First-principles data

- 2H-filled V_O in a-InGaZnO<sub>4</sub> (cooled at 270 K/ps), averaged over sites: r2SCAN meta-GGA (remark: a learned potential made the glass; not checked against measurements) minimum single-hop migration barrier of H among metal sites, q = 0 0.90 eV, lowest single-step E<sub>a</sub> (2 M–H → M–H + O–H, q = 0) 1.27 eV